Calculations on an arsenic substitutional on selenium (AsSe) (site 9 of 10) in Sn2Ti2TaSe10 in P3m1, No. 156 (1 in 30) with HSE03 yield a density of states within about 0.4 eV of the Fermi level of 0.256 states/eV per atom.

With DFT (PBEsol), we obtain for Pd7Ag6 in R-3m a lowest optical phonon at the zone centre (negative if imaginary) of 32.52 cm⁻¹.

Calculations on K4RbF5 (010) in C2/m, No. 12 (7.6 Å film) with HISS yield an ionization energy of 7.78 eV.

With DFT (PBEsol), we obtain for NiScLaS3 (010) in P21/m, No. 11 (5.6 Å film) an ionization energy of 3.86 eV.

Calculations on GaInZn (001) in C2/m, No. 12 (11.9 Å film) with rev-vdW-DF2 yield a work function of 4.14 eV.

With r²SCAN+D3(BJ), we obtain for a two-dimensional structure of Pt4HfS4Se6 in Cm, No. 8 (2 layers) a mean electron mass of 0.61 m_e.

With DFT (r2SCAN), we obtain for Zn5Pd (10-10) in P-62m, No. 189 (4.1 Å film) a work function of 3.84 eV.

Calculations on a neutral O interstitial in Ca2MnSnSe4 in P2/m (32-atom cell) with hybrid DFT (HSE06) yield a calculated widest gap near the Fermi level of 1.093 eV, a calculated gap between filled and empty levels of 0.583 eV, a net spin moment of the cell of 20 μB and a largest spin moment on one atom of 4.644 μB.